| Formula | System | Theory | Remark | ¹¹⁵In hyperfine tensor average (Axx + Ayy + Azz)/3 [MHz] | Smallest-magnitude principal value of the ¹¹⁵In hyperfine tensor [MHz] | ¹¹⁵In HFCC (intermediate-magnitude principal component) [MHz] | A_max(¹¹⁵In) (hyperfine principal value of largest magnitude) [MHz] |
|---|---|---|---|---|---|---|---|
| glassy InGaZnO4 | In atom (neighbours O at 2.12, 2.13, 2.13, 2.16, 2.28 and 2.35 Å; nearest metal Zn at 2.95 Å; 5.66 Å from the defect) at an O vacancy holding one H (charge 0; as H on metal; the missing O was bonded to 1 Ga and 2 Zn; nearest metals Ga at 1.7 Å, Zn at 2.1 Å, In at 2.6 Å, Zn at 3.0 Å and Zn at 3.4 Å) | LAK on r2SCAN geometries | not checked against measurements; a learned potential made the glass; the isotropic part lacks core polarization; this form is never the stable one in HSE06 | 41.2 | 40.2 | 41.0 | 42.5 |
| amorphous phase of In-Ga-Zn-O with 4:1:1 cation stoichiometry | In atom (neighbours O at 2.05, 2.06, 2.06 and 2.32 Å; H at 2.35 Å; nearest metal Ga at 3.15 Å; 2.35 Å from the defect) at an O vacancy holding one H (charge 0; as H on metal; the missing O was bonded to 3 In and 1 Ga; nearest metals In at 2.1 Å, In at 2.4 Å, Ga at 2.6 Å, In at 3.0 Å and In at 3.0 Å) | LAK on r2SCAN geometries | not checked against measurements; a learned potential made the glass; the isotropic part lacks core polarization; this form is never the stable one in HSE06 | 254 | 212 | 216 | 335 |
| amorphous phase of In-Ga-Zn-O with 3:1:1 cation stoichiometry | In atom (neighbours O at 2.08, 2.08, 2.11, 2.28, 2.37 and 2.60 Å; nearest metal Zn at 3.09 Å; 4.84 Å from the defect) at an O vacancy (charge +1; the missing O was bonded to 2 In and 1 Ga; nearest metals Ga at 1.8 Å, In at 2.0 Å, In at 2.9 Å, In at 3.3 Å and Zn at 3.3 Å) | HSE06 on r2SCAN geometries | not checked against measurements; a learned potential made the glass; this method's Ga and In couplings were 30 to 70% too small in two measured radicals; the isotropic part lacks core polarization; this form is never the stable one in HSE06 | 124 | 123 | 123 | 127 |
| amorphous In-Zn mixed oxide with a molar In-to-Zn ratio of 1:1 | In atom (neighbours O at 2.03, 2.12, 2.12, 2.35, 2.38 and 2.54 Å; nearest metal Zn at 3.15 Å; 4.85 Å from the defect) at an O vacancy (charge +1; the missing O was bonded to 4 In; nearest metals In at 1.9 Å, In at 2.2 Å, In at 2.7 Å, In at 2.7 Å and Zn at 3.1 Å) | LAK on r2SCAN geometries | not checked against measurements; a learned potential made the glass; it may ionize in a larger cell; the isotropic part lacks core polarization; this form is never the stable one in HSE06 | 62.5 | 61.4 | 61.5 | 64.5 |